When the band of the bend of OH bonded to Si (mixed with the motion of the slab's own bonds; Si-O stretch of OH bonded to Si; one mode per cell) at the reacting site before the step O-H* + SiMe3(OEt) → O-SiMe3* + EtOH on a-SiO$_2$ (4.1 OH/nm²) (1.5 nm² cell) is calculated with r2SCAN+rVV10 (remark: not checked against measurements; one small patch, and a learned potential made the glass; less sure, as it couples to atoms that were held), the infrared intensity (per cell, field normal to the surface) is 69 km/mol.